Calculated properties

TaInLaKO₆ (P4mm) / GGA-PBE / calculated Eg^dir 2.424 eV
Au₂Na₂TeSe (P4mm) / r²SCAN / volume 23.3 Å³/atom